Simulation summary

* hexagonal GaInO<sub>3</sub> (space group P6<sub>3</sub>/mmc): HSE06 HSE06 conduction-band complexity factor 1, effective mass m* of electrons along the axis of smallest mass from the HSE06 hybrid functional 0.25 m0, m<sub>e</sub>* (HSE06, heaviest direction) 0.25 m0, smallest HSE06-calculated vertical energy difference between the electron band and the next band near the CB edge 1.88 eV, assured n-type complexity factor calculated with the HSE06 hybrid functional 1, assured m*<sub>DOS</sub>,e (HSE06) 0.24 m0
* Al<sub>2</sub>ZnO<sub>4</sub> spinel (space group Fd-3m): HSE06 HSE06 conduction-band complexity factor 1, effective mass m* of electrons along the axis of smallest mass from the HSE06 hybrid functional 0.38 m0, m<sub>e</sub>* (HSE06, heaviest direction) 0.38 m0, assured n-type complexity factor calculated with the HSE06 hybrid functional 1, assured m*<sub>DOS</sub>,e (HSE06) 0.37 m0, min[E<sub>CB2</sub>(k) − E<sub>CB1</sub>(k)] for k near the CBM (HSE06, up to 5 eV) 3.39 eV
* α-AlAsO<sub>4</sub>: HSE06 HSE06 conduction-band complexity factor 1, effective mass m* of electrons along the axis of smallest mass from the HSE06 hybrid functional 0.48 m0, m<sub>e</sub>* (HSE06, heaviest direction) 0.51 m0, smallest HSE06-calculated vertical energy difference between the electron band and the next band near the CB edge 1.17 eV, assured n-type complexity factor calculated with the HSE06 hybrid functional 1, assured m*<sub>DOS</sub>,e (HSE06) 0.49 m0
* huntite-type NdGa<sub>3</sub>B<sub>4</sub>O<sub>12</sub>: HSE06 (remark: without spin-orbit coupling) HSE06 conduction-band complexity factor 1, effective mass m* of electrons along the axis of smallest mass from the HSE06 hybrid functional 0.56 m0, m<sub>e</sub>* (HSE06, heaviest direction) 0.75 m0, smallest HSE06-calculated vertical energy difference between the electron band and the next band near the CB edge 0.65 eV, assured n-type complexity factor calculated with the HSE06 hybrid functional 1, assured m*<sub>DOS</sub>,e (HSE06) 0.59 m0